ruthenium silicide (RuSi) [No. 221], point defect S_i, lowest-energy site, S coordinated by 2 Si and 4 Ru / r2SCAN meta-GGA / vibrational energy ħω of S in the fixed host (lowest of three modes) 39 meV / vibrational energy ħω of S in the fixed host (middle of three modes) 55 meV / vibrational energy ħω of S in the fixed host (highest of three modes) 58 meV